Simulation summary

Al₃Co₂Pt in P3m1, #156
functional: TPSS
computed band gap: 0.00 eV

CrMnO₆Ti in P312, #149, shear strain of +3.6% between the [0001] and [1-100] directions
functional: HSE06
remark: not the ground state
computed band gap: 1.82 eV

Sn7Si2C3 in P3m1, at 2 GPa
functional: HSE06
computed band gap: 0.00 eV

HfFeAl5 in P4/mmm, at 5 GPa
functional: SCAN
computed band gap: 0.00 eV

CFe₂SnW in P4/mmm, #123, keeping the Fe₂CrCSn lattice
functional: LAK
computed band gap: 0.00 eV

Al₂FeSc₆ in P-62m, #189
functional: PBEsol+DMFT
computed band gap: 0.00 eV

C2N2Se3 in Pnma
functional: HSE06+D3(BJ)
computed band gap: 2.93 eV

CdCu₂SnTe₄ in Pmm2, #25
functional: r²SCAN
computed band gap: 0.00 eV